{"formula": "GeSi2(110) surface", "sg": "I4_1/amd", "case": "12.4 Å film, hydrogen-capped", "xc": "PBEsol", "ionization potential [eV]": 4.79}
{"formula": "CdNa2GeO4", "sg": "I-4", "xc": "PBEsol", "lattice parameter a [Å]": 5.138, "length of lattice vector c [Å]": 8.811, "crystallographic density Dx [g/cc]": 4.212, "average nearest-neighbor distance [Å]": 1.959, "minimum nearest-neighbour distance [Å]": 1.774}